formula & symmetry & method & CBM effective mass [m_0] \\
\hline
Ga2BPAs2 & Imm2, no. 44 & r2SCAN & 0.30 \\
Mg2CuAlS4 & I-42m & HSE06 & 0.25 \\
Sr4PBiS & I4mm & PBEsol & 0.09 \\
C12H12N2Te2 & P-1, no. 2 & HSE06+D3(BJ) & 1.15 \\